Simulation summary

Task: estimate the harmonic transition-state theory on RPBE//rev-vdW-DF2 result for the reaction Rh(MeCp)(chd)* → Rh(MeCp)* + chd* on Rh(211) precovered with 7.9 O per nm² (1.78 nm² cell, chd: 1,3-cyclohexadiene) (remark: the layer rearranges into a higher form than its reference, and a lower one may exist; an adsorbate's ring lies on the surface, and has nearly left its metal; the barrier may be too high, as the path starts above the reactants' lowest state; the surface itself rearranges; may be too fast, as any rise to the separated fragments isn't counted; the reactant is unbound in this method, so this means little).
Answer: decadic logarithm of the forward rate coefficient in s⁻¹ at 200 °C -1.5, decadic logarithm of the forward rate coefficient in s⁻¹ at 300 °C 0.9 and decadic logarithm of the forward rate coefficient in s⁻¹ at 400 °C 2.6

Q: What does harmonic transition-state theory on rev-vdW-DF2 give for splitting of IrCl(CO)3* into IrCl(CO)2* and CO* on the (111) face of iridium with preadsorbed zinc at 15.5 × 10¹⁴ cm⁻² (1.03 nm² cell) (remark: this method missed its lab check on clean surfaces' barriers; it may split as it lands; the barrier may be too high, as the path starts above the reactants' lowest state; the path may rise further; only an estimate, as no saddle converged; may be too fast, as any rise to the separated fragments isn't counted; further bonds break past the saddle)?
A: The decadic logarithm of the forward rate coefficient in s⁻¹ at 200 °C is -1.7, the decadic logarithm of the forward rate coefficient in s⁻¹ at 300 °C is 0.8 and the decadic logarithm of the forward rate coefficient in s⁻¹ at 400 °C is 2.6.

Task: estimate the harmonic transition-state theory on rev-vdW-DF2 result for the elementary step CH3CH(CH3)OH* → CH3C(CH3)OH* + H* on Mo(110) precovered with 2.3 cyclopentadienyl groups per nm² (1.75 nm² cell) (remark: this method missed its lab check on clean surfaces' barriers; may be too fast, as any rise to the separated fragments isn't counted).
Answer: decadic logarithm of the forward rate coefficient in s⁻¹ at 200 °C 4.2, decadic logarithm of the forward rate coefficient in s⁻¹ at 300 °C 5.6 and decadic logarithm of the forward rate coefficient in s⁻¹ at 400 °C 6.7

Q: What does harmonic transition-state theory on RPBE//rev-vdW-DF2 give for the CH3OH* → CH3O* + H* step on an Ru(10-15) slab with 2.4 Me-amd per nm² already adsorbed (1.69 nm² cell, Me-amd: N,N'-dimethylacetamidinate) (remark: the reactant is unbound in this method, so this means little)?
A: The decadic logarithm of the forward rate coefficient in s⁻¹ at 200 °C is 7.5, the decadic logarithm of the forward rate coefficient in s⁻¹ at 300 °C is 8.4 and the decadic logarithm of the forward rate coefficient in s⁻¹ at 400 °C is 9.1.